* Ge1 In1 Sc1 (space group Cmcm): hybrid DFT (HSE06) average volume per atom 20.9 A^3/atom
* Hg1 Mg4 Te5 (space group R-3m), at 1 GPa: MACE-MPA-0 (machine-learned potential) average volume per atom 26.8 A^3/atom
* Zn7HgSe7Te (space group P3m1), -2% uniaxial strain along [0001]: DFT-PBEsol average volume per atom 23.6 A^3/atom
* Ag2 As1 O6 P1 (space group C2/m): DFT (r2SCAN) average volume per atom 12.0 A^3/atom
* Li2InICl2 (space group I-42m): rMS-RPBEl average volume per atom 29.1 A^3/atom
* Cs1 Po1 (space group P6_3/mmc): DFT (r2SCAN) average volume per atom 56.5 A^3/atom
* N4 Sc3 Ti2 (space group R-3m): DFT-PBEsol average volume per atom 11.5 A^3/atom
* La1 Rh1 Si2 (space group Cmcm): DFT-PBEsol average volume per atom 18.8 A^3/atom
* C4 Cu2 K1 Rb1 (space group P-4m2), at 4 GPa: rSCAN average volume per atom 19.6 A^3/atom
* In1 Mg2 Pt2 Zn1 (space group P-4m2): MACE-MPA-0 (machine-learned potential) average volume per atom 20.4 A^3/atom
* In3AlSbP2As (space group Ima2), -2% biaxial strain in the (001) plane: DFT (r2SCAN) average volume per atom 26.6 A^3/atom
* Co3 Rh1 (space group P-6m2), +1% uniaxial strain along [0001]: CHGNet 0.3.0 (machine-learned potential) average volume per atom 12.0 A^3/atom